First-principles data

Calculations on a lone Zn adatom at a step of Nb(110) whose edge runs along a close-packed row with transition-state theory on RPBE with PBEsol's prefactor (remark: the same calculation in r2SCAN+rVV10 missed its lab check on barriers; the slab's magnetism may be an artefact; only a scale, as the barrier is under 3 kT) yield a terrace site-to-site jump frequency per path at 250 °C of 1.5e+11 s⁻¹ and a terrace site-to-site jump frequency per path at 400 °C of 2.5e+11 s⁻¹.
Calculations on a Ga atom (bonded to 5 O at 1.87 to 2.07 Å) in amorphous mixed oxide of indium, gallium and zinc in the atomic proportions 4:1:1 (defect-free, quenched sample 6) with HSE06 on r2SCAN geometries (remark: such values missed their lab check; a learned potential made the glass) yield a C_Q(⁷¹Ga) of -18.3 MHz.